Calculated properties

1. cleavage of Al(C<sub>2</sub>H<sub>5</sub>)I* into AlI* and C<sub>2</sub>H<sub>5</sub>* on γ-TiAl(110) terminated by Al: rev-vdW-DF2 (remark: this method puts whole depositions too far uphill) reaction energy relative to isolated adsorbed species, without coadsorbate interactions 0.34 eV
2. Ga<sub>2</sub>O<sub>3</sub> in the amorphous state, O atom (bonded to 3 Ga; 2.40 Å from the defect) at interstitial H (charge -1; as H on metal; nearest metals Ga at 1.5 Å, Ga at 2.9 Å, Ga at 2.9 Å, Ga at 3.0 Å and Ga at 3.3 Å): HSE06 on r²SCAN geometries (remark: such values missed their lab check; a learned potential made the glass; usually not the lowest form at this charge) ¹⁷O NMR quadrupolar coupling parameter C_Q 5.86 MHz
3. clean (0001) surface of ruthenium, adsorbed product of the step Ru(dmbd)(CO)3 → C9H9O3Ru* + H* (Ru(dmbd)(CO)3 dissociates at a C-H bond of one of the diene's methyls; dmbd = 2,3-dimethylbutadiene), θ = 0.99 nm⁻²: r²SCAN on r²SCAN+rVV10 geometries (remark: the product may have lower forms) surface work function in the presence of the adsorbate 4.48 eV
4. diffusion of the Si vacancy along the coincidence interface of tetragonal MoSi2(110) with Ru(0001), matched at 7:19 surface cells, rotated by 4.2°, Ru strained by 1.6% and 1.3%: GGA-PBEsol (remark: the same calculation in r2SCAN missed its lab check; an idealized interface) defect segregation energy with respect to bulk MoSi<sub>2</sub> (negative = bound) -1.16 eV
5. amorphous Si3N4 with 4.3 NH2 and 4.3 NH per nm², carrying the product of Mo(C6H6)2 → Mo(C6H6)* + C6H6, reaction Mo(C6H6)* + H2 → Mo(H2)* + C6H6 (with the co-reactant's H-H bond parted), surface cell area 1.16 nm²: optB88-vdW//r²SCAN+rVV10 (remark: not checked against measurements; a higher saddle may lie on the way; a lower path may exist; a structure isn't fully relaxed; includes a rearrangement of the surface; its edge-sharing tetrahedra may be unusually reactive; its electronic state is in doubt; one patch of a glass that a learned potential made; the adsorbed molecule has a nearly broken bond; the precursor's own reaction is doubtful; the products lie above the transition state; the saddle may be that of another motion; the slab has a lower form) E<sub>a</sub> from the adsorbed state 1.94 eV
6. SiClF<sub>3</sub>* dissociation to SiF<sub>3</sub>* + Cl* on Si-terminated IrSi(011) (cell axes ordered b < a < c): r²SCAN+rVV10//rev-vdW-DF2 (remark: the same calculation in rev-vdW-DF2 missed its lab check) activation energy from the adsorbed reactant 0.54 eV, transition-state energy relative to the gas-phase reactant 0.14 eV
7. the aqueous oxidation of the Si-Si bond of Si(OH)F-Si on an edge of a ten-atom cage cut from silicon and capped with H, as on a (100) face (a cluster model of silicon) by HO2⁻, 3 further explicit waters, etchant at 1 mol/L, multistep oxidation: r²SCAN-D4/SMD//B3LYP-D4 (remark: this method missed its lab check; rough, as its top isn't a saddle) ΔG‡(25 °C, largest rise from reactants or any earlier minimum) 37.9 kJ mol⁻¹, log10 of the pseudo-first-order Eyring rate constant per bond in s⁻¹ at 25 °C and 1 mol/L etchant 6.1
8. 4H-SiC, carbon–chlorine defect pair (C<sub>Si</sub>–Cl<sub>C</sub>), 4H polytype, charge state +1, point group Cs: HSE06 at r²SCAN's lattice mean C–C distance (defect C to 3 neighbours) 1.606 angstrom
9. (110) face of bare molybdenum, ordered monolayer of the phosphonic acid C11H23O3P (R-PO(OH)2 → RPO3H* + ½ H2, R = undec-10-enyl), 4.77 molecules/nm², 1 per cell: rev-vdW-DF2 (remark: this kind of calculation missed its lab check; such tilts were far too large) θ<sub>tilt</sub> of the chains (vs surface normal) 33 degrees
10. SiCl* + H* → HCl* + Si* on the mixed nickel–silicon-terminated (111) surface of NiSi: optB88-vdW//rev-vdW-DF2 (remark: the same calculation in rev-vdW-DF2 missed its lab check) barrier height from the separately adsorbed reactants 1.77 eV
11. amorphous indium gallium oxide with an atomic In:Ga ratio of 2:1, In atom (bonded to 6 O at 2.06 to 2.35 Å), defect-free, melt-quenched sample 2: HSE06 on r²SCAN geometries (remark: such values missed their lab check, which had only other elements; a learned potential made the glass) quadrupole coupling constant C_Q of ¹¹⁵In 116 MHz
12. an isolated pair of neutral Al and Bi atoms, lowest electronic state found, head-on collision, by centre-of-mass energy: scalar-relativistic MP2 (remark: not checked against measurements; lacks spin-orbit coupling, which matters here) closest-approach distance at 1 eV 1.967 angstrom, closest-approach distance at 3 eV 1.845 angstrom, closest-approach distance at 10 eV 1.626 angstrom, closest-approach distance at 30 eV 1.367 angstrom, closest-approach distance at 100 eV 1.073 angstrom